Calculated properties

Ca$_5$LaCu$_{16}$Al$_7$ (I4mm) / r2SCAN meta-GGA / net magnetization 0.00 μB per atom
Bi$_8$Se (P-3m1) / r2SCAN+rVV10 / net magnetization 0.00 μB per atom